## NH2/H-terminated Si(100)-(2×1) (one of each per dimer, all NH2 on the same side of the dimer row), reaction MoOCl4 → MoCl4* + O*, A = 1.18 nm², P = 10 Pa
transition-state theory on optB88-vdW//r²SCAN+rVV10 results
remark: r2SCAN+rVV10 missed its lab check on sticking probabilities; an electron probably moves on adsorption; with estimated vibrations
Arrhenius parameter E_a for the rate constant from the adsorbed state at 250 °C: 0.92 eV
log10(k/s⁻¹) from the adsorbed state at 250 °C: 5.0

## Rh(111) (clean surface), reaction MoO2Cl2 → MoO2Cl* + Cl*, A = 0.99 nm², P = 10 Pa
transition-state theory on optB88-vdW//r²SCAN+rVV10 results
remark: r2SCAN+rVV10 missed its lab check on sticking probabilities; an upper limit; its electronic state is in doubt; no saddle was found; r2SCAN+rVV10's magnetism here may be an artefact
log10 of the reactive uptake coefficient at 250 °C: 0.0